Simulation summary

crystal  case  functional  remark  result
diamond(111), with one H on each top C atom, after adsorbing 2.3 H per nm²  lateral cell area of 0.88 nm²  r2SCAN+rVV10  a rebuilt layer, which a real surface needn't reach  no. of broken back bonds (whole cell) 1
non-crystalline In-Ga oxide of metal composition In:Ga = 3:1  O atom (bonded to 4 In; 3.66 Å from the defect) at an O vacancy holding two H (charge +2; as one H on metal and a hydroxyl; the missing O was bonded to 4 In; nearest metals In at 2.2 Å, In at 2.2 Å, In at 2.2 Å, In at 2.7 Å and In at 3.8 Å)  LAK on r2SCAN geometries  such values missed their lab check; a learned potential made the glass; the sign means little, as η is near 1  ¹⁷O quadrupolar coupling constant C_Q 1.55 MHz